At the DFT-LDA level, polar orthorhombic (Pca21) Hf0.5Zr0.5O2 with Y on 6.25% of the cation sites and compensating vacancies on 1.56% of the O sites ((111) film at +1% biaxial strain, one quasi-random Hf15Zr15Y2O63 cell, uniform polarization reversal with oxygen crossing the cation planes, through Pbcm) (remark: the same calculation in r2SCAN+rVV10 missed its lab check; real films switch at far lower fields) shows an intrinsic coercive field for forward switching, from the steepest slope of the energy path of 19.6 MV/cm and an E_c (intrinsic, max. path slope, backward) of 18.3 MV/cm.
At the HSE06 on r²SCAN+rVV10 geometries level, Ti-alloyed polar Pca2₁ Hf0.5Zr0.5O2 with Ti on 6.25% of cation sites ((001) film at -1% biaxial strain, one quasi-random Hf15Zr15Ti2O64 cell) (remark: not checked against measurements) shows a calculated band gap (counting any defect levels) of 4.71 eV.
At the r²SCAN+rVV10 level, the reaction Y-O + H2O → Y-OH + H-O of one molecule with one Y-O bond in Y2O3 in the amorphous state (at one 2.18 Å bond picked as typical, with the attacked Y bonded to 6 O, and the leaving O to 5 Y at angles of 85°, 103°, 118° and 150° to the bond) (remark: a learned potential made the glass; other bonds change too; the molecule falls apart with no barrier; the attacked bond doesn't fully break) shows a ZPE correction to ΔE_rxn (relative to the separated gas molecule and glass) of 0.11 eV.
According to r²SCAN+rVV10, non-polar orthorhombic (Pbcn) HfO2 with In on 6.25% of the cation sites and compensating vacancies on 1.56% of the O sites (stress-free, one quasi-random Hf30In2O63 cell) has an average volume per cation of 36.47 Å3.
At the RPBE//rev-vdW-DF2 level, the reaction SiFN(CH3)2* → N(CH3)2* + SiF* on Si-terminated C54-TiSi2(111) (remark: not checked against measurements) shows a ΔE_rxn (species adsorbed separately) of 0.35 eV.
According to r²SCAN+rVV10, a 4-atom Mo cluster on Si(111), with one CH3 on each top Si atom (unreacted with the surface) (remark: this method missed its lab check; may include a change of the surface itself; rests on an intact structure that is metastable against reacting with the surface) has an energy of the heaped or upright form less the flat-lying form of -0.25 eV.
At the RPBE on r²SCAN+rVV10 geometries level, a single Pb atom on free-standing graphene with a V4 pore formed by removing a C atom together with its three nearest neighbours, 6 rim atoms each capped by one H (remark: the same calculation in r2SCAN+rVV10 missed its lab check) shows a depth of the deepest binding site below the free-atom energy (positive if bound) of 0.74 eV, an E_TS − E_free atom for penetration through the sheet of 0.78 eV, an energy at the most stable site relative to an adatom on the pristine sheet of -0.76 eV and an E_TS for penetration vs. adatom on the pristine sheet of 0.75 eV.
At the HSE06 on r²SCAN geometries level, a Ga atom (bonded to 5 O; 3.50 Å from the defect) at interstitial H (charge -1; as H on metal; nearest metals Ga at 1.6 Å, Zn at 1.8 Å, Zn at 2.8 Å, Ga at 2.9 Å and Ga at 2.9 Å) in amorphous Ga-Zn oxide (Ga:Zn = 1:2) (remark: such values missed their lab check; a learned potential made the glass; usually not the lowest form at this charge; the sign means little, as η is near 1) shows a ⁷¹Ga quadrupole coupling constant (C_Q) of -21.3 MHz.